Calculated properties

Ta(110) with 0.8 Cl per nm² on its terrace, etch step *TaCl2 + *Cl → TaCl3(g) (the Ta is an adatom, and takes Cl from the terrace), 1.23 nm² cell by r2SCAN+rVV10 (remark: the saddle may be that of another motion) → QTAIM charge of the reacting Cl atom in the transition state -0.75 e
hydroxylated MgO(111), with 13.1 bridging OH per nm², etch step *Mg + *OH + HCl(g) + H2O(g) → *Mg-Cl + H2O(g) + H2O(g) (HCl turning OH into H2O, with H2O as the proton's relay), 0.91 nm² cell by r2SCAN+rVV10 (remark: the saddle covers only a later part of the step; the saddle may be that of another motion; charges from the smooth valence density) → partial charge (Bader) on the reacting chlorine at the transition state -0.79 e
CuCl(110), ligand transfer Cl* + Hdmae → dmae* + HCl (dmae = 2-dimethylaminoethoxide), which hands dmae to a top Cu atom (originally bonded to 3 Cl), 1.60 nm² cell by r2SCAN+rVV10 (remark: the saddle may be that of another motion; the whole slab distorted, so it may not be the real surface) → QTAIM charge of the reacting Cl atom in the transition state -0.30 e, QTAIM charge of the reacting H atom in the transition state 0.35 e, QTAIM charge of the reacting O atom in the transition state -1.17 e, QTAIM charge of the reacting N atom in the transition state -1.03 e